Q: What does r2SCAN give for intermetallic Ta₆MoFe (space group #139)?
A: The Vzz(Mo) is -8.06 ×10²¹ V/m², the ηQ(Mo) is 0.00, the absolute value of eQV_zz/h at the molybdenum nucleus is 4.29 MHz and the highest-frequency Mo NQR line is 1.29 MHz.

Task: estimate the r2SCAN result for intermetallic La₃Cu₂ (space group #139).
Answer: enthalpy of formation -0.09 eV atom⁻¹